Simulation summary

We ran r2SCAN+rVV10//rev-vdW-DF2 on CH3CH2OH(ads) → CH3CHOH(ads) + H(ads) on Rh(111) at a F precoverage of 9.9 nm⁻² (1.01 nm² cell) (remark: the same calculation in rev-vdW-DF2 missed its lab check on clean surfaces' barriers; the slab's lower magnetic state isn't used) and found that its intrinsic activation energy of the surface step, from the adsorbed reactant is 0.86 eV.
When the reaction SiHCl3* → SiCl3* + H* on Si-terminated Mo3Si(110) precovered with 8.9 Cl per nm² (1.35 nm² cell) is calculated with RPBE//rev-vdW-DF2 (remark: the layer rearranges into a higher form than its reference, and a lower one may exist; DFT didn't follow the whole path; the reactant is unbound in this method, so this means little), the intrinsic activation energy of the surface step, from the adsorbed reactant is 4.32 eV.
When the reaction SiH3CH3* → SiH2CH3* + H* on Si-terminated hexagonal MoSi2(10-11) is calculated with RPBE//rev-vdW-DF2 (remark: the reactant is unbound in this method, so this means little), the intrinsic activation energy of the surface step, from the adsorbed reactant is 0.69 eV.
We ran optB88-vdW//rev-vdW-DF2 on the reaction SiH3N(CH3)2* → N(CH3)2* + SiH3* on Si-terminated NiSi2(111) precovered with 3.5 N(CH3)2 per nm² (1.15 nm² cell) (remark: the same calculation in rev-vdW-DF2 missed its lab check on clean surfaces' barriers; the layer rearranges into a higher form than its reference, and a lower one may exist) and found that its intrinsic activation energy of the surface step, from the adsorbed reactant is 1.56 eV and its transition-state energy relative to the gas-phase reactant is 0.92 eV.
When the reaction MoCp(CO)2(NO)* → MoCp(CO)2* + NO* on Mo(321) precovered with 10.8 H per nm² (1.67 nm² cell) is calculated with RPBE//rev-vdW-DF2 (remark: an adsorbed state may be short-lived; a lower path, on which other bonds change too, may exist), the intrinsic activation energy of the surface step, from the adsorbed reactant is 0.85 eV.
We ran RPBE//rev-vdW-DF2 on the reaction Ru(PhEt)(chd)* → Ru(chd)* + PhEt* on Ru(10-15) precovered with 5.9 CO per nm² (1.69 nm² cell, PhEt: ethylbenzene, chd: 1,3-cyclohexadiene) (remark: a bond is so stretched that an adsorbate may be little more than its pieces; an adsorbate's ring lies on the surface, and has nearly left its metal; the reactant is unbound in this method, so this means little) and found that its intrinsic activation energy of the surface step, from the adsorbed reactant is 0.01 eV.
When the decomposition AlH(CH3)2I* → AlH(CH3)I* + CH3* on CuAl(001) in its η2 phase (Al/Cu-terminated, axes b < c < a) is calculated with rev-vdW-DF2 (remark: this method missed its lab check; the saddle is mainly another motion than the bond's breaking), the intrinsic activation energy of the surface step, from the adsorbed reactant is 0.72 eV.
We ran optB88-vdW//rev-vdW-DF2 on SiH2Cl2* → SiH2Cl* + Cl* on a RuSi(110) slab (CsCl type, Ru/Si-terminated) with a preadsorbed Cl coverage of 7.2 nm⁻² (0.97 nm² cell) (remark: the same calculation in rev-vdW-DF2 missed its lab check on clean surfaces' barriers; the layer rearranges into a higher form than its reference, and a lower one may exist; the saddle has no imaginary mode on a rigid slab; the surface itself rearranges; the saddle is mainly another motion than the bond's breaking) and found that its intrinsic activation energy of the surface step, from the adsorbed reactant is 0.66 eV.
When the reaction Al(acac)Cl* → Al(acac)* + Cl* on Al/Cu-terminated θ-CuAl2(101) (acac: acetylacetonate) is calculated with rev-vdW-DF2 (remark: this method missed its lab check; the top lies below the separated reactants or products), the intrinsic activation energy of the surface step, from the adsorbed reactant is 0.60 eV.
When AlH(CH3)2F(a) → AlH(CH3)2(a) + F(a) on RuAl(110)-Al/Ru is calculated with optB88-vdW//rev-vdW-DF2 (remark: the same calculation in rev-vdW-DF2 missed its lab check; the barrier may be too low, as DFT didn't follow the whole path), the intrinsic activation energy of the surface step, from the adsorbed reactant is 0.75 eV.
We ran RPBE//rev-vdW-DF2 on cyclo[C(CF3)CHC(CF3)OSiHO]* → SiHOC(CF3)(CHC(CF3)(O))* over the (111)-oriented Ir surface and found that its intrinsic activation energy of the surface step, from the adsorbed reactant is 0.79 eV.
We ran optB88-vdW//rev-vdW-DF2 on the reaction SiHCl3* → SiCl3* + H* on Co/Si-terminated CoSi(100) precovered with 8.5 Cl per nm² (1.17 nm² cell) (remark: the same calculation in rev-vdW-DF2 missed its lab check on clean surfaces' barriers; the surface itself rearranges; the layer rearranges into a higher form than its reference, and a lower one may exist) and found that its intrinsic activation energy of the surface step, from the adsorbed reactant is 2.49 eV.